Calculated properties

r2SCAN run on RhLa4 in I41/amd, Sr substituting for La (Sr_La), substituted fraction x = 1/24 finished: density of states within about 0.4 eV of the Fermi level = 1.162 states/eV per atom
r2SCAN run on In6Ag6Ca in C2/m finished: density of states within about 0.4 eV of the Fermi level = 0.314 states/eV per atom
r2SCAN run on ZrOsAs in P31m, P substituting for As (next to 6 Os and 3 Zr), 1 in 9 (remark: doubtful: the cell's symmetry or starting geometry may have kept it from a lower structure) finished: density of states within about 0.4 eV of the Fermi level = 0.462 states/eV per atom
HSE06 run on Au3Pd3Mg in P63/m finished: density of states within about 0.4 eV of the Fermi level = 0.222 states/eV per atom